monoclinic NiAlW2O8 [P2, monoclinic]; r²SCAN+U; atomic volume 10.4 A^3/atom
orthorhombic MgCoZn [Imma, orthorhombic]; r²SCAN; atomic volume 14.4 A^3/atom